DFT results

r2SCAN meta-GGA run on Mn5Ti4W in P4/mmm, tetragonal (remark: doubtful) finished: volume = 13.4 Å³ per atom
DFT (PBEsol) run on scheelite lithium lutetium fluoride, initialized in the I41/a phase finished: volume = 11.5 Å³ per atom
DFT (PBEsol) run on Ga3SiCP2N in Pm finished: volume = 14.9 Å³ per atom
r2SCAN+SOC run on Ta2Si (ditantalum silicide) in I4/mcm, tetragonal, uniaxially strained by +0.8% along [110] finished: volume = 16.1 Å³ per atom